* Nb₂CrSi₆ (C222): r²SCAN bulk modulus 170 GPa
* Sc6Co2Bi (Immm): r²SCAN electronic density of states at the Fermi level N(EF) 0.62 per eV per atom